| formula | system | theory | remark | stable defect charge at E_F − E_V = 0, with E_V that of a-InGaZnO4 [e] |
|---|---|---|---|---|
| O vacancy with added SH near the a-Al2O3/a-InGaZnO4 interface | at a depth of 0.6 Å in amorphous Al2O3 from interface 1 | r²SCAN | one site in one model; shallow levels aren't counted; the passivant doesn't stay bonded at the defect; the defect moves or rebonds away from this site; includes a wider rearrangement of the stack; a more oxidized form may be more stable; its depth differs with its charge | 5 |